Computed values

(2×1) Si0.5Ge0.5(100) with one chlorine atom chemisorbed on each atom of the surface dimers, etch step (*Ge)GeCl3 + H(g) → *Ge• + GeHCl3(g) (H• breaking the last Ge-Ge back bond; once the site has reacted with 2 Cl2), at a site with one Ge that starts bonded to Cl at 2.17, Cl at 2.17, Cl at 2.19 and Ge at 2.57 Å, whose 2.57 Å bond breaks, 1.22 nm² cell; r²SCAN+rVV10 (remark: includes the strain of a crowded layer; its k-points omit Γ, so the gap may be too wide; one random arrangement of the alloy); E_HOMO − E_vac of the slab before reaction -6.58 eV; lowest unoccupied level of the slab relative to the vacuum level before reaction -5.00 eV
α-cristobalite SiO2(101) with a single-silanol density of 4.9 nm⁻², reaction O-SiCl3* + H2 → O-SiHCl2* + HCl (co-reactant's ligand exchange; following O-H* + SiCl4 → O-SiCl3* + HCl; the grafted Si is bonded to one O of the surface), 1.63 nm² cell; r²SCAN+rVV10; E_HOMO − E_vac of the slab before the reaction step -8.24 eV; slab LUMO energy relative to vacuum before the reaction step -1.61 eV; μz(TS) − μz(initial surface) per cell with z pointing out of the surface 0.23 e Å
bare Si(111) 2×2 surface with Si adatoms, reaction Si3H8(g) → SiH(SiH3)2* + H* (dissociative adsorption; SiH(SiH3)2 goes to the Si adatom and H to the Si rest atom) at an adatom and the nearest rest atom (bare Si and bare Si), 1.54 nm² cell; r²SCAN+rVV10 (remark: its k-points omit Γ, so the gap may be too wide); E_HOMO − E_vac of the slab before the reaction step -5.12 eV; slab LUMO energy relative to vacuum before the reaction step -4.34 eV
4H-SiC(0001):H (1 H per top Si), etch step (*C)3Si• + SF4(g) → (*C)3SiF + SF3(g) (the dangling bond taking F from SF4), 0.98 nm² cell; r²SCAN+rVV10 (remark: on the hexagonally stacked one of this polytype's two terraces); E_HOMO − E_vac of the slab before reaction -5.37 eV; lowest unoccupied level of the slab relative to the vacuum level before reaction -3.63 eV; change in the slab's outward dipole per simulation cell on going from the unreacted surface to the saddle point 0.00 e Å
a-Si3N4 surface model with 4.3 NH2 sites and 4.3 NH sites per nm², etch step (*N)2SiF2 + HF(g) + HF(g) → (*N)SiF3 + *NH + HF(g) (HF breaking the Si-N back bond, with a second HF as the proton's relay; once the site has reacted with 1 HF; the site also has a dative bond to *NH), at the Si that starts bonded to F at 1.64, F at 1.68, N at 1.86, N at 1.96 and N at 1.96 Å, whose 1.86 Å bond breaks, 1.16 nm² cell; r²SCAN+rVV10 (remark: one patch of a glass that a learned potential made; one site of one small amorphous model; the surface is metastable, as it has a lower form); E_HOMO − E_vac of the slab before reaction -5.22 eV; lowest unoccupied level of the slab relative to the vacuum level before reaction -1.50 eV
hydroxylated α-Al2O3(0001), with 5.1 terminal OH and 5.1 bridging OH per nm², etch step *Al + *OH + HCl(g) + H2O(g) → *Al-Cl + H2O(g) + H2O(g) (HCl turning OH into H2O, with H2O as the proton's relay), 1.37 nm² cell; r²SCAN+rVV10; E_HOMO − E_vac of the slab before reaction -7.48 eV; lowest unoccupied level of the slab relative to the vacuum level before reaction -1.76 eV; highest occupied energy level of the slab relative to vacuum after the reaction step and removal of any gaseous product -7.71 eV; bottom of the slab's unoccupied states relative to vacuum at the end of the step, with any evolved gas removed -1.98 eV
Ge(100)-(2×1), with one H on each dimer atom, etch step (*Ge)2(*GeH)Ge(CH3) + HCl(g) → (*Ge)2GeCl(CH3) + *GeH2 (HCl breaking the Ge-Ge dimer bond), 1.28 nm² cell; r²SCAN+rVV10 (remark: its k-points omit Γ, so the gap may be too wide); E_HOMO − E_vac of the slab before reaction -4.78 eV; lowest unoccupied level of the slab relative to the vacuum level before reaction -3.39 eV